{"formula": "H-terminated Si(001)-(2×1) under −1.5% biaxial strain", "case": "neutral Sn atom on Si's site, 2.29 nm² cell", "xc": "HSE06-D3(BJ)//r2SCAN+rVV10", "remark": "its k-points omit Γ, so the gap may be too wide", "computed gap of the thin slab with its surface states (with Sn in the third atomic layer (between the dimer rows)) [eV]": 1.70, "highest occupied level of the slab (with Sn in the third atomic layer (between the dimer rows), relative to vacuum) [eV]": -5.21, "lowest unoccupied level of the slab (with Sn in the third atomic layer (between the dimer rows), relative to vacuum) [eV]": -3.50, "computed gap of the thin slab with its surface states (with Sn in the third atomic layer (under a dimer row)) [eV]": 1.71, "highest occupied level of the slab (with Sn in the third atomic layer (under a dimer row), relative to vacuum) [eV]": -5.24, "lowest unoccupied level of the slab (with Sn in the third atomic layer (under a dimer row), relative to vacuum) [eV]": -3.53}
{"formula": "aniline adsorbed on bare monoclinic HfO2(-111)", "case": "coverage 0.76 per nm², intact", "xc": "ωB97M-V//r2SCAN+rVV10", "adsorption energy, negative when adsorption is favourable [eV]": -1.96}
{"formula": "cubic Sc2O3", "sg": "Ia-3", "case": "Sn on Sc's site, on the 8a site with 6 O neighbours at a mean 2.12 Å", "xc": "r2SCAN with HSE06 band edges", "remark": "the host's gap may be too narrow; this method missed its lab check", "(+/-) thermodynamic transition level above the valence band edge [eV]": 4.34, "(+/-) thermodynamic transition level below the conduction band edge [eV]": 1.35}
{"formula": "amorphous In2O3", "case": "O atom (bonded to 3 In; 2.55 Å from the defect) at an O vacancy holding two H (charge +2; as one H on metal and a hydroxyl; the missing O was bonded to 4 In; nearest metals In at 1.9 Å, In at 2.2 Å, In at 2.3 Å, In at 2.5 Å and In at 3.7 Å)", "xc": "r²SCAN", "remark": "such values missed their lab check; a learned potential made the glass", "¹⁷O quadrupole coupling C_Q (eQV_zz/h) [MHz]": 4.66, "quadrupolar asymmetry": 0.75}